{"compound": "CN3U4", "space_group": "Pm-3m", "method": "the free ion's multiplets", "theoretical free-ion effective moment per f ion at 300 K [μB]": 3.7}
{"compound": "Br10Ce2CsLa", "space_group": "I4/mmm", "method": "r²SCAN+U", "remark": "the magnetic order is undecided", "total magnetic moment per atom [μB/atom]": 0.14}